vdW-DF2 run on ScPdCuSn in F-43m, neutral Pd-on-Cu antisite, 32-atom cell, from the pure elements (remark: doubtful: it includes the strain energy of another functional's geometry) finished: formation energy = -0.62 eV
DFT (LDA) run on PbCd2STe2 in P3m1, No. 156, neutral Pb vacancy, 24 atoms per supercell, pure elements as reference (remark: doubtful: it includes the strain energy of another functional's geometry) finished: formation energy = 2.28 eV
r2SCAN+rVV10 run on Sc5GeSe5 in P-1, No. 2, neutral Sc interstitial, 33 atoms per supercell, pure elements as reference (remark: doubtful: it includes the strain energy of another functional's geometry) finished: formation energy = -1.60 eV
DFT-HSE06 run on Sr2Au3Ga4Bi in P-4m2, No. 115, neutral Ga vacancy (site 1 of 3), 30 atoms per supercell, pure elements as reference (remark: doubtful: it includes the strain energy of another functional's geometry) finished: formation energy = 1.36 eV
DFT-r2SCAN run on Ta2PdC in R-3m, No. 166, neutral Pd vacancy, 28 atoms per supercell, pure elements as reference finished: formation energy = 2.58 eV
r2SCAN+D3(BJ) run on AgCuGa in P-6m2, No. 187, neutral Ag on the Cu site, 36 atoms per supercell, pure elements as reference finished: formation energy = 0.09 eV
PET-MAD-S 1.6 (machine-learned potential) run on Ca2Pt3PdGe4 in P-4m2, No. 115, neutral Ge vacancy (site 1 of 3), 30 atoms per supercell, pure elements as reference finished: formation energy = 1.00 eV
DFT-PBEsol run on Mg3Cd3S5Te in Cm, No. 8, neutral Mg on the Cd site (site 3 of 3), 36 atoms per supercell, pure elements as reference finished: formation energy = -1.53 eV
DFT-PBEsol run on PtNiCu2 in I4/mmm, No. 139, neutral Ni on the Cu site, 32 atoms per supercell, pure elements as reference finished: formation energy = 0.04 eV
MACE-MPA-0 (machine-learned potential) run on KNa2LaCl6 in R3, No. 146, neutral Cl vacancy (site 2 of 2), 30 atoms per supercell, pure elements as reference finished: formation energy = 3.60 eV
DFT-HSE06 run on Sr9CaSi6 in C2/m, No. 12, neutral Si interstitial, 32 atoms per supercell, pure elements as reference (remark: doubtful: it includes the strain energy of another functional's geometry) finished: formation energy = 1.22 eV
DFT-PBEsol run on MoSi3C4 in P1, neutral C vacancy (site 1 of 4), 32-atom cell, from the pure elements finished: formation energy = 2.93 eV
r2SCAN+SOC run on Mg2HfGa5 in P-1, No. 2, neutral Hf vacancy, 32 atoms per supercell, pure elements as reference (remark: doubtful: it includes the strain energy of another functional's geometry) finished: formation energy = 1.76 eV
DFT-PBEsol run on La3Y5S8 in R-3m, No. 166, neutral interstitial H, 32 atoms per supercell, pure elements as reference finished: formation energy = -0.07 eV
DFT (LDA) run on La5PSe4 in I4/mmm, neutral La vacancy (next to 1 P and 5 Se), 30-atom cell, from the pure elements (remark: doubtful: it includes the strain energy of another functional's geometry) finished: formation energy = 3.15 eV
r2SCAN+D3(BJ)-ATM run on Sc10Ge3Te3 in P-62m, neutral Sc vacancy (next to 2 Ge, 10 Sc and 3 Te), 32-atom cell, from the pure elements finished: formation energy = 1.76 eV
r2SCAN+D3(BJ)-ATM run on Cd5SSe4 in I-4, No. 82, neutral Cd vacancy (next to 1 S and 3 Se), 30 atoms per supercell, pure elements as reference (remark: doubtful: it includes the strain energy of another functional's geometry) finished: formation energy = 4.14 eV
r2SCAN+SOC run on TaNb2WP4 in Pmm2, No. 25, neutral Nb vacancy (site 1 of 2), 32 atoms per supercell, pure elements as reference (remark: doubtful: it includes the strain energy of another functional's geometry) finished: formation energy = 3.99 eV
OFR2 run on Cd3SnS4 in P4/mmm, No. 123, neutral Sn on the Cd site (site 2 of 2), 32 atoms per supercell, pure elements as reference (remark: doubtful: it includes the strain energy of another functional's geometry) finished: formation energy = 0.53 eV
LAK run on Sc3InAl2N6 in Cm, No. 8, neutral Al on the Sc site (site 3 of 3), 36 atoms per supercell, pure elements as reference (remark: doubtful: it includes the strain energy of another functional's geometry) finished: formation energy = 1.96 eV
r2SCAN+rVV10 run on Ba3NiSb2O9 in P-3m1, No. 164, neutral Sb vacancy, 30 atoms per supercell, pure elements as reference (remark: doubtful: it includes the strain energy of another functional's geometry) finished: formation energy = 9.27 eV
r2SCAN+SOC run on BaSr2Zn in P4mm, No. 99, neutral Sr vacancy (12-fold site), 32 atoms per supercell, pure elements as reference (remark: doubtful: it includes the strain energy of another functional's geometry) finished: formation energy = 0.94 eV
PET-MAD-S 1.6 (machine-learned potential) run on ZrTaMo2S8 in P-6m2, No. 187, neutral S vacancy (site 3 of 4), 36 atoms per supercell, pure elements as reference (remark: doubtful: it includes the strain energy of another functional's geometry) finished: formation energy = 3.05 eV
DFT-r2SCAN run on SrPtAl2Si in I4mm, No. 107, neutral Sr interstitial, 25 atoms per supercell, pure elements as reference finished: formation energy = 5.27 eV
DFT-r2SCAN run on dinickel silicide in Pmmn, No. 59, neutral Ni on the Si site, silicon-rich, 36 atoms/cell finished: formation energy = 2.94 eV
DFT-HSE06 run on HgZn2Te3 in Pm, No. 6, neutral Zn vacancy (site 3 of 4), 24 atoms per supercell, pure elements as reference (remark: doubtful: it includes the strain energy of another functional's geometry) finished: formation energy = 2.87 eV
vdW-DF-cx run on Zr3Ta2AlC2 in P3m1, neutral Ta vacancy (site 1 of 2), 32-atom cell, from the pure elements (remark: doubtful: it includes the strain energy of another functional's geometry) finished: formation energy = 3.70 eV
DFT-r2SCAN run on Hf4AuSnN2 in P-6m2, No. 187, neutral Hf on the Sn site, 32 atoms per supercell, pure elements as reference finished: formation energy = 0.37 eV
DFT-r2SCAN run on tantalum monocarbide in P63/mmc, No. 194, neutral C interstitial, tantalum-rich, 36 atoms/cell finished: formation energy = 3.97 eV
DFT-r2SCAN run on In3AlN4 in Pmn21, No. 31, neutral N vacancy (site 2 of 4), 32 atoms per supercell, pure elements as reference finished: formation energy = 2.66 eV
DFT-HSE06 run on Pd8Zn2Se in P4/mmm, neutral Pd-on-Se antisite, 44-atom cell, from the pure elements (remark: doubtful: it includes the strain energy of another functional's geometry) finished: formation energy = 3.26 eV
DFT-r2SCAN run on Cd8Se5Te3 in Pm, neutral Cd vacancy (site 4 of 8), 32-atom cell, from the pure elements finished: formation energy = 3.26 eV